Computed values

compound  symmetry  case  method  result
NbCrN  P4/nmm  +2% uniaxial strain along [001]  PBEsol+DMFT  largest screened d-shell local moment in the paramagnetic phase 0.096 Bohr magnetons; highest instantaneous on-site magnetic moment of the d electrons 1.922 Bohr magnetons; quasi-particle mass in units of the bare band mass 1.227
Ti4NbCo5  P4/mmm, No. 123  -  PBEsol+DMFT  largest screened d-shell local moment in the paramagnetic phase 0.633 Bohr magnetons; highest instantaneous on-site magnetic moment of the d electrons 1.764 Bohr magnetons; quasi-particle mass in units of the bare band mass 1.774
2H-barium nickel trioxide  -  (0001) in-plane biaxial strain of +1%  PBEsol+DMFT  largest screened d-shell local moment in the paramagnetic phase 0.000 Bohr magnetons; highest instantaneous on-site magnetic moment of the d electrons 1.181 Bohr magnetons
CoTiNi2N  P4/mmm, No. 123  -  PBEsol+DMFT  largest screened d-shell local moment in the paramagnetic phase 0.442 Bohr magnetons; highest instantaneous on-site magnetic moment of the d electrons 1.632 Bohr magnetons; quasi-particle mass in units of the bare band mass 1.550
NiAgTe  P4/nmm  -  PBEsol+DMFT  largest screened d-shell local moment in the paramagnetic phase 0.129 Bohr magnetons; highest instantaneous on-site magnetic moment of the d electrons 0.953 Bohr magnetons; quasi-particle mass in units of the bare band mass 1.457
CoB (cobalt monoboride)  Pnma, No. 62  -  PBEsol+DMFT  largest screened d-shell local moment in the paramagnetic phase 0.031 Bohr magnetons; highest instantaneous on-site magnetic moment of the d electrons 1.404 Bohr magnetons; quasi-particle mass in units of the bare band mass 1.287
MoFe2GaN  P4/mmm, No. 123  -  PBEsol+DMFT  largest screened d-shell local moment in the paramagnetic phase 1.569 Bohr magnetons; highest instantaneous on-site magnetic moment of the d electrons 2.194 Bohr magnetons; quasi-particle mass in units of the bare band mass 4.142
K2LaRuO6  Fm-3m  -  PBEsol+DMFT  largest screened d-shell local moment in the paramagnetic phase 0.507 Bohr magnetons; highest instantaneous on-site magnetic moment of the d electrons 1.761 Bohr magnetons; quasi-particle mass in units of the bare band mass 1.278